DFT results

The point defect Hg_Al (site 4 of 6) in Al6P3As2Sb (Cm, monoclinic) (1 out of 36) was studied in r²SCAN (remark: doubtful: the moment doesn't fit the electron count, so bands are partly filled on this k-mesh), where its net spin magnetisation per cell equals 0.761 Bohr magnetons and its max. atomic spin moment ms equals 0.064 Bohr magnetons.
The point defect Ru_Sn in K2NiF4-type SnBa2O4 (1 out of 5) was studied in TASK, where its net spin magnetisation per cell equals 2 Bohr magnetons and its max. atomic spin moment ms equals 1.509 Bohr magnetons.
The point defect Pb_Bi (site 2 of 2) in Bi2O2ClBr (P4mm, tetragonal) (1 out of 8) was studied in rev-vdW-DF2, where its net spin magnetisation per cell equals 0.947 Bohr magnetons and its max. atomic spin moment ms equals 0.170 Bohr magnetons.
The point defect Te_Br in IrLiCs2Br6 (P-3m1, trigonal) (1 out of 18) was studied in SCAN+rVV10, where its net spin magnetisation per cell equals 1 Bohr magnetons and its max. atomic spin moment ms equals 0.372 Bohr magnetons.
Within r²SCAN, the point defect Ge_Cu in chalcopyrite CuBS2 (1 out of 8) (remark: doubtful) is found to have a net spin magnetisation per cell of 0.407 Bohr magnetons and a max. atomic spin moment ms of 0.102 Bohr magnetons.
Within TASK, the neutral point defect V_Ga (next to 3 N and 1 P) in Al2Ga4N3P3 (R3, rhombohedral) (24 atoms per supercell) is found to have a net spin magnetisation per cell of 0.999 Bohr magnetons and a max. atomic spin moment ms of 0.243 Bohr magnetons.
Within r²SCAN+D3(BJ), the point defect N_S (3-fold site) in Cu5LaBa2S6 (C2/m, monoclinic) (1 out of 12) is found to have a net spin magnetisation per cell of 1 Bohr magnetons and a max. atomic spin moment ms of 0.174 Bohr magnetons.
The neutral point defect V_Sb in K4Ag2SbBi (Amm2, orthorhombic) (32 atoms per supercell) was studied in r²SCAN+D3(BJ) (remark: doubtful: the moment doesn't fit the electron count, so bands are partly filled on this k-mesh), where its net spin magnetisation per cell equals 0.503 Bohr magnetons and its max. atomic spin moment ms equals 0.019 Bohr magnetons.
Within mTASK, the point defect W_Al in zincblende AlSb (1 out of 27) is found to have a net spin magnetisation per cell of 3.002 Bohr magnetons and a max. atomic spin moment ms of 2.319 Bohr magnetons.
The neutral point defect V_Mn in Co3MnSe4 (P-43m, cubic) (32 atoms per supercell) was studied in HSE06 (remark: doubtful), where its net spin magnetisation per cell equals 13 Bohr magnetons and its max. atomic spin moment ms equals 4.250 Bohr magnetons.
Within PBEsol+D3(BJ), the point defect Pb_Al (site 5 of 8) in ordered AlAs0.875Sb0.125 (Cm, monoclinic) (1 out of 16) (remark: doubtful) is found to have a net spin magnetisation per cell of 0.206 Bohr magnetons and a max. atomic spin moment ms of 0.022 Bohr magnetons.
The point defect Ga_Fe in beta-FeSO4 (1 out of 8) was studied in PBEsol, where its net spin magnetisation per cell equals 27 Bohr magnetons and its max. atomic spin moment ms equals 3.388 Bohr magnetons.
The point defect Bi_Te (site 6 of 8) in ordered Cd0.375Hg0.625Te (Cm, monoclinic) (1 out of 16) was studied in GAM (remark: doubtful: the moment doesn't fit the electron count, so bands are partly filled on this k-mesh), where its net spin magnetisation per cell equals 0.652 Bohr magnetons and its max. atomic spin moment ms equals 0.131 Bohr magnetons.
Within HISS, Mg substituting for Li in a sheet of Li2PdI6 (1 in 8) is found to have a net spin magnetisation per cell of 1 Bohr magnetons.
The point defect Sn_Bi in BiAgBaSe3 (P2_1/m, monoclinic) (1 out of 4) was studied in N12 (remark: doubtful: the moment doesn't fit the electron count, so bands are partly filled on this k-mesh), where its net spin magnetisation per cell equals 0.588 Bohr magnetons and its max. atomic spin moment ms equals 0.100 Bohr magnetons.
Within r²SCAN+D3(BJ), N substituting for S (site 3 of 4) in Ca2GeS4 (P21) (1 in 16) is found to have a net spin magnetisation per cell of 1 Bohr magnetons and a max. atomic spin moment ms of 0.625 Bohr magnetons.
Within revPBE0, the point defect Zn_Ga (next to 1 In and 3 Se) in Ga2In4TeSe5 (P3m1, trigonal) (1 out of 6) is found to have a net spin magnetisation per cell of 1 Bohr magnetons and a max. atomic spin moment ms of 0.143 Bohr magnetons.
The neutral point defect Mg_In (site 1 of 2) in SnIn2Mg3O8 (Cm, monoclinic) (28 atoms per supercell) was studied in optB86b-vdW, where its net spin magnetisation per cell equals 0.999 Bohr magnetons and its max. atomic spin moment ms equals 0.147 Bohr magnetons.
A neutral O interstitial in 2H-VSe2 (P63/mmc) (24-atom cell) was studied in r²SCAN+D3(BJ) (remark: doubtful: the moment doesn't fit the electron count, so bands are partly filled on this k-mesh), where its net spin magnetisation per cell equals 9.77 Bohr magnetons and its max. atomic spin moment ms equals 1.260 Bohr magnetons.
Within r²SCAN+rVV10, Mg substituting for Na in Rb2NaInF6 (Fm-3m) (1 in 4) (remark: doubtful) is found to have a net spin magnetisation per cell of 0.407 Bohr magnetons and a max. atomic spin moment ms of 0.022 Bohr magnetons.
Within r²SCAN+D4, the point defect Sb_Se (14-fold site) in La4N2Se3 (C2/c, monoclinic) (1 out of 12) is found to have a net spin magnetisation per cell of 1 Bohr magnetons and a max. atomic spin moment ms of 0.456 Bohr magnetons.
The point defect Eu_K in NbKO3 (P4mm, tetragonal) (16.7% Eu-doped) was studied in HSE06 (remark: doubtful), where its net spin magnetisation per cell equals 6.75 Bohr magnetons and its max. atomic spin moment ms equals 6.848 Bohr magnetons.
The point defect Bi_Se in ordered Mg0.5Cd0.5Se (P-4m2, tetragonal) (1 out of 16) was studied in r²SCAN+rVV10, where its net spin magnetisation per cell equals 1 Bohr magnetons and its max. atomic spin moment ms equals 0.285 Bohr magnetons.
The point defect N_S in ordered BaSe1.5S0.5 (P1, triclinic) (25% N-doped) was studied in PBEsol+SOC, where its net spin magnetisation per cell equals 0.997 Bohr magnetons, its max. atomic spin moment ms equals 0.437 Bohr magnetons and its magnitude of the largest atomic orbital magnetic moment equals 0.007 Bohr magnetons.